Calculated properties

Crystal; Case; Functional; Remark; Result
TiN(100) (clean surface); "reaction [C3H5O]* + Ru(tmm)(CO)3 → [C3H5O]Ru(tmm)(CO)2* + CO (Ru(tmm)(CO)3 = tricarbonyl(trimethylenemethane)ruthenium) at a full inhibitor layer of acetone (bound by acetone → C3H5O* + ½ H2; 3.4 per nm²), 1.78 nm² cell, gas at 10 Pa"; transition-state theory on optB88-vdW//r2SCAN+rVV10; "not checked against measurements; a higher saddle may lie on the way; from a constrained structure, not a true saddle; its electronic state is in doubt; the constraint may raise the top; the true top may be higher; with estimated vibrations"; log10 k_fwd (k_fwd in s⁻¹, adsorbed reactant) at 250 °C -14.3
OH-covered m-HfO2(-111) (terminal hydroxyls: 2.3 nm⁻², bridging hydroxyls: 2.3 nm⁻²); "reaction O-H* + HfCl4 → O-HfCl3* + HCl at a full inhibitor layer of (dimethylamino)trimethylsilane (bound by SiMe3(NMe2) + H* → SiC3H9* + C2H7N; 3.1 per nm²), less one molecule per cell,, 1.31 nm² cell, gas at 10 Pa"; transition-state theory on optB88-vdW//r2SCAN+rVV10; "not checked against measurements; from a constrained structure, not a true saddle; the reference layer relaxed to a lower form; with estimated vibrations"; "Arrhenius activation energy Ea with the adsorbed state as initial state, T = 250 °C 1.34 eV; log10 k_fwd (k_fwd in s⁻¹, adsorbed reactant) at 250 °C 0.8; log10 of the reaction probability per impingement at T = 250 °C 0.0"